Computed values

When a defect pair of a P-on-In antisite defect and substitutional N on the P site (PIn–NP) in indium phosphide (charge +1, spin 1/2, about C3v symmetry, nucleus: In with 4 P at 2.54 to 2.61 Å, 7.05 Å from the atom with the most spin, mean of 3 alike) is calculated with PBEsol on HSE06 geometries (remark: this charge is never the stable one; the isotropic part lacks core polarization), the ¹¹⁵In isotropic hyperfine constant is 17.2 MHz and the anisotropic ¹¹⁵In hyperfine interaction constant b (A∥ = a + 2b) is 3.61 MHz.
We ran HSE06 on a defect pair of substitutional Li on the Zn site and substitutional Hf on the In site (LiZn–HfIn) in monoclinic IGZO (space group No. 10) (Ga and Zn ordered in rows, charge +1, spin 1/2, on the In site with 6 O at a mean 2.19 Å, about C1 symmetry, nucleus: In with 6 O at 2.16 to 2.23 Å, 4.63 Å from the atom with the most spin) (remark: the isotropic part lacks core polarization) and found that its ¹¹⁵In isotropic hyperfine constant is -12.7 MHz and its anisotropic ¹¹⁵In hyperfine interaction constant b (A∥ = a + 2b) is 0.47 MHz.
We ran PBEsol on HSE06 geometries on a defect pair of substitutional In on the Sn site and substitutional Ga on the Sn site (InSn–GaSn) in rutile tin dioxide (charge -1, spin 1/2, about Cs symmetry, nucleus: In with 6 O at 2.11 to 2.28 Å, part of the defect, 2.28 Å from the atom with the most spin) (remark: the isotropic part lacks core polarization) and found that its ¹¹⁵In isotropic hyperfine constant is -68.1 MHz and its anisotropic ¹¹⁵In hyperfine interaction constant b (A∥ = a + 2b) is -1.61 MHz.
When a defect pair of substitutional Zr on the In site and substitutional Mg on the In site (ZrIn–MgIn) in bixbyite indium oxide (space group No. 206) (charge +1, spin 1/2, on the In site with 6 O at a mean 2.18 Å and the In site with 6 O at a mean 2.19 Å, about C1 symmetry, nucleus: In with 6 O at 2.13 to 2.19 Å, 2.19 Å from the atom with the most spin) is calculated with PBEsol on HSE06 geometries (remark: the isotropic part lacks core polarization), the ¹¹⁵In isotropic hyperfine constant is -132 MHz and the anisotropic ¹¹⁵In hyperfine interaction constant b (A∥ = a + 2b) is -2.21 MHz.
We ran PBEsol on HSE06 geometries on a defect pair of substitutional In on the Hf site and substitutional Al on the Hf site (InHf–AlHf) in monoclinic hafnium oxide (charge -1, spin 1/2, about C1 symmetry, nucleus: In with 6 O at 2.09 to 2.37 Å, part of the defect, 2.66 Å from the atom with the most spin) (remark: this charge is never the stable one; the isotropic part lacks core polarization) and found that its ¹¹⁵In isotropic hyperfine constant is -23.5 MHz and its anisotropic ¹¹⁵In hyperfine interaction constant b (A∥ = a + 2b) is 4.22 MHz.